Calculated properties

- Ti7Al13 [P4/mmm]: r²SCAN shear modulus 81 GPa, Young's modulus 197 GPa
- Al2NiGeO6 [R3]: r2SCAN+U shear modulus 135 GPa, Young's modulus 341 GPa
- MgAc2SiN4 [P21/m]: r2SCAN+rVV10 shear modulus 65 GPa, Young's modulus 167 GPa
- Co2SeS3 [R-3]: r²SCAN shear modulus 63 GPa, Young's modulus 158 GPa
- Ti7WC8 [P63/mmc]: r²SCAN shear modulus 205 GPa, Young's modulus 494 GPa
- Ba2ZnHfO5 [Imma]: r²SCAN shear modulus 67 GPa, Young's modulus 171 GPa
- Heusler MnNi2Sb: r²SCAN shear modulus 29 GPa, Young's modulus 81 GPa
- BeIr2Si [P4/mmm]: GGA-PBEsol shear modulus 111 GPa, Young's modulus 295 GPa
- Ir3Be2Si [P-3m1]: r²SCAN shear modulus 150 GPa, Young's modulus 384 GPa
- Ba3SrBi2RhIrO10 [C2]: r²SCAN shear modulus 40 GPa, Young's modulus 104 GPa
- Nb2SiSe2 [P63/mmc]: r²SCAN shear modulus 17 GPa, Young's modulus 46 GPa
- BeB2O4 [R-3]: r²SCAN shear modulus 172 GPa, Young's modulus 425 GPa